Calculated properties

ordered Nb<sub>2</sub>WSi<sub>0.5</sub>Ge<sub>1.5</sub> (space group Amm2, orthorhombic) by r2SCAN meta-GGA → density 10.26 g/cm³, mean distance to the nearest neighbour 2.565 Å, lattice constant a 3.571 Å, lattice constant b 9.437 Å, lattice constant c 9.463 Å, mean distance from Si to its 9 nearest neighbours 2.601 Å
Ba<sub>4</sub>LiAg<sub>3</sub>Cu<sub>4</sub>As<sub>8</sub> (space group I-42m, tetragonal) by r2SCAN+SOC (remark: doubtful: it includes the strain energy of another functional's geometry) → energy of mixing from BaAgCuAs2 and BaLiCuAs2 in the P4/nmm structure -6.186 meV/atom
Ca<sub>2</sub>Cu<sub>3</sub>ZnGe<sub>4</sub> (space group P-4m2, tetragonal), neutral Ca<sub>i</sub> defect, pure-element reservoirs, 30-atom supercell by PET-OMat-S (machine-learned potential) → defect formation energy 2.6 eV
PdPtNi3 (space group Pm) by MS1 → net moment 0.7 μB per atom
(110) InSn<sub>3</sub>Se<sub>4</sub> surface (space group P4/mmm, tetragonal), 5.9 Å thick film by PET-OMat-S (machine-learned potential) → surface energy 0.1 J/m²
(110) MoCoGa surface (space group F-43m, cubic), 11.8 Å thick film by r2SCAN meta-GGA → mean distance to the nearest neighbour 2.360 Å, distance between the film's outermost nuclei 9.981 Å, shortest distance between two atoms 2.315 Å
chalcopyrite copper aluminum diselenide (space group I-42d, tetragonal), Sn<sub>Cu</sub> defect, on 1 of 10 sublattice sites by DFT (PBEsol) (remark: doubtful) → substitution energy 2.3 eV
Fe<sub>4</sub>Al<sub>3</sub> (space group I4/mmm, tetragonal) by MACE-MPA-0 (machine-learned potential) → bulk modulus 126 GPa